Computed values

Compound, Symmetry, System, Method, Remark, Result
short-circuited TiN(111)/Pca2_1-Hf0.5Zr0.5O2(001)/TiN(111) heterostructure with each electrode terminated by its Ti plane, -, "8 cation planes thick, ordered alloy, rock-salt TiN strained to fit the film, abrupt single-domain model, polarization counted from cubic fluorite, with 1/2 O removed and 1/2 F added for each outermost cation at its top interface, polarized toward the top interface, at the interface that the polarization points toward", r2SCAN+rVV10, not checked against measurements; the film reconstructed here, largest outward offset of the film's O from its terminal cation layer 1.37 Å
gas-phase reaction BCl2CH3 + HCl → BCl3 + CH4, -, -, ωB97X-D3(BJ), -, "new B–Cl bond length in the first product 1.74 Å; BO_Mayer(B–Cl) of the new bond in product 1 1.33; Hirshfeld atomic charge of boron in product 1 0.16 e; H-C bond length in the second product (bond formed by the reaction) 1.10 Å; H-C Mayer BO (bond formed, product 2) 1.00"
gaseous BaS, -, name: barium monosulfide, binary-encounter-Bethe (BEB) theory on G0W0 levels//ωB97X-D3(BJ), "not checked against measurements; too low, as an outer core shell is left out", "kiz (Maxwellian, Te = 2 eV) 8.9e-15 m³/s; kiz (Maxwellian, Te = 3 eV) 3.1e-14 m³/s; kiz (Maxwellian, Te = 5 eV) 9.4e-14 m³/s; kiz (Maxwellian, Te = 10 eV) 2.4e-13 m³/s"
amorphous indium-gallium oxide (1:1 In:Ga), -, "O atom (neighbours Ga at 1.92 Å (which has 4 O), In at 2.15 Å (5 O), In at 2.25 Å (6 O), In at 2.34 Å (6 O); 3.96 Å from the defect) at an O vacancy (charge +2; the missing O was bonded to 1 In and 2 Ga; nearest metals Ga at 2.1 Å, In at 2.3 Å, Ga at 2.4 Å, Ga at 3.0 Å and In at 3.5 Å), broadening width 1 eV, energies corrected to reproduce the experimental peak in ZnO", r2SCAN with a full core hole, such values missed their lab check; a learned potential made the glass, "O K-edge absorption threshold (taken at a cross-section of 0.25 Mb) 531.86 eV; E_centroid (O K-edge XAS, 528–548 eV) 538.09 eV; energy position of peak 1 of 2 in the O K-edge X-ray absorption near-edge structure 534.1 eV; energy of the 2nd of 2 maxima in the oxygen K-edge X-ray absorption spectrum 537.8 eV"
Si2N2O, Cmc21, "F on O's site next to P on Si's site, charge +1, spin 1/2, about C1 symmetry, nucleus: P with 3 N at 1.64 to 1.65 Å, part of the defect and with the most spin", HSE06, the isotropic part lacks core polarization, ³¹P principal hyperfine coupling constant (smallest in magnitude) 1645 MHz; ³¹P hyperfine parameter Ayy (principal value of intermediate magnitude) 1650 MHz; ³¹P A-tensor principal component of greatest magnitude 2186 MHz
TiC, "Fm-3m, no. 225", interstitial niobium atom (Nb_i), RPBE on r2SCAN geometries, not checked against measurements; it pushes an atom of Ti off its site, E_sol(Nb) vs. bulk Nb 7.65 eV
α-cristobalite SiO2(101) slab bearing 4.9 NH2 per square nanometer of surface, -, "band of the symmetric N-H stretch of weakly hydrogen-bonded NH2 bonded to Hf and Si (one mode per cell) at the reacting site after the step N-H* + HfCl4 → N-HfCl3* + HCl, 1.6 nm² surface cell", r2SCAN+rVV10, such values missed their lab check in r2SCAN+rVV10; one of several forms of this termination; the product may have lower forms; rough for a hydrogen-bonded group, anharmonic frequency (Morse estimate) 3209 cm⁻¹
Ni2Al3, P-3m1, "Ar migration by the interstitial mechanism, in the fastest direction, within the (001) plane, under 1 bar of Ar, as if the solution stayed dilute and no compound formed", r2SCAN + harmonic transition-state theory, "not checked against measurements; one saddle of the network is mostly a move of host atoms, with an assumed prefactor; reaching this path from the most stable site may cost more", log₁₀[Φ/(atoms m⁻¹ s⁻¹)] at 100 °C -92.3; log₁₀[Φ/(atoms m⁻¹ s⁻¹)] at 400 °C -44.4; log₁₀[Φ/(atoms m⁻¹ s⁻¹)] at 800 °C -22.1
"metal-insulator-metal stack (monoclinic HfO2(001), Ti3AlC(001) electrodes)", -, C atom (bonded to 6 Ti at 2.02 to 2.15 Å; 3.0 Å from the defect's centre; 2.1 Å into the electrode from the electrode's other outer plane) at interstitial F (4.1 Å into the electrode from the electrode's outer plane) in a stack, r2SCAN, one small model of the interface; the stack's own moments are left out, Bader charge on C in the ground state -2.32 e
the reaction ZrCp2Cl2* + AlI2* → ZrCp2Cl* + AlClI2* on Al-terminated D023-ZrAl3(110), -, -, rev-vdW-DF2, this method puts whole depositions too far uphill, ΔE of reaction with adsorbates at infinite separation -0.46 eV
gaseous SnH3(NH2), -, name: amidotrihydridotin, binary-encounter-Bethe (BEB) theory on G0W0 levels//ωB97X-D3(BJ), not checked against measurements, total electron impact ionisation cross-section at 70 eV 8.15 Å²; total electron impact ionisation cross-section at 100 eV 7.67 Å²; total electron impact ionisation cross-section at 200 eV 5.80 Å²; total electron impact ionisation cross-section at 500 eV 3.28 Å²; total electron impact ionisation cross-section at 1000 eV 1.95 Å²
HfO2, Pca21, "C on O's site next to F on O's site, charge 0, spin 1/2, on the O site with 3 Hf at a mean 2.10 Å and the O site with 4 Hf at a mean 2.18 Å, about C1 symmetry, nucleus: O with 4 Hf at 2.14 to 2.25 Å, 2.53 Å from the atom with the most spin", HSE06, this charge is never the stable one; the electron may be partly the host's own, smallest-magnitude principal value of the ¹⁷O hyperfine tensor -19.5 MHz; ¹⁷O A-tensor eigenvalue of intermediate magnitude -19.6 MHz; oxygen-17 hyperfine interaction tensor eigenvalue farthest from zero -48.9 MHz; core correction A1c to the ¹⁷O Fermi-contact hyperfine coupling 7.59 MHz